Computed values

Cl3 In1 Na1 Rb1 [P21/m] | r2SCAN+rVV10 shifted to the HSE06 gap | refractive index at 589 nm at 30° to the c axis: 1.75 | refractive index at 589 nm for light polarized at 33° to a: 1.79 | refractive index n_b at 589 nm: 1.80
Ag1 Ba1 Sb1 [P-6m2] | r2SCAN+rVV10 shifted to the HSE06 gap | ordinary index n_o at 589 nm (E ⊥ c): 5.20 | index of refraction along c at a wavelength of 589 nm: 3.88
BiSF [P63/mmc] | r2SCAN shifted to the HSE06 gap | ordinary index n_o at 589 nm (E ⊥ c): 3.00 | index of refraction along c at a wavelength of 589 nm: 3.58
Ga1 Li4 O6 Os1 [C2] | r2SCAN shifted to the HSE06 gap | refractive index n for 589 nm light polarised normal to (001): 2.05 | refractive index n at 24° from [010] (λ = 589 nm): 2.19 | refractive index at 589 nm for light polarized at 24° to a: 2.31
CsAu3Se2 [P-3m1] | r2SCAN+rVV10 shifted to the HSE06 gap | ordinary index n_o at 589 nm (E ⊥ c): 2.86 | index of refraction along c at a wavelength of 589 nm: 2.65
C14H22 [P21/c] | r2SCAN+rVV10 shifted to the HSE06 gap | refractive index n_b at 589 nm: 1.67 | refractive index at 589 nm at 4° to the c axis: 1.68 | 589 nm index of refraction with vibration direction approximately normal to (100): 1.73
Ag1 Cl6 Rb1 Zr1 [P-31c] | r2SCAN+rVV10 shifted to the HSE06 gap | ordinary index n_o at 589 nm (E ⊥ c): 1.80 | index of refraction along c at a wavelength of 589 nm: 1.76
O12 Pb2 V5 [P2/c] | r2SCAN+U shifted to the HSE06 gap | 589 nm index of refraction with vibration direction approximately normal to (100): 2.10 | refractive index at 589 nm at 6° to the c axis: 2.12 | refractive index n_b at 589 nm: 2.36
Cl6 In1 Li1 Np1 [P-31c] | r2SCAN+rVV10 shifted to the HSE06 gap | ordinary index n_o at 589 nm (E ⊥ c): 2.16 | index of refraction along c at a wavelength of 589 nm: 2.24
lead uranate [Pbcm] | r2SCAN shifted to the HSE06 gap | n (E ∥ a, λ = 589 nm): 2.35 | refractive index n_b at 589 nm: 2.31 | index of refraction along c at a wavelength of 589 nm: 2.25
Bi1 K1 O6 Sr3 [R-3c] | r2SCAN shifted to the HSE06 gap | ordinary index n_o at 589 nm (E ⊥ c): 1.99 | index of refraction along c at a wavelength of 589 nm: 1.95
Ca1 Mn1 Sr1 Te3 [Cmcm] | r2SCAN+rVV10 shifted to the HSE06 gap | n (E ∥ a, λ = 589 nm): 2.82 | refractive index n_b at 589 nm: 2.77 | index of refraction along c at a wavelength of 589 nm: 2.85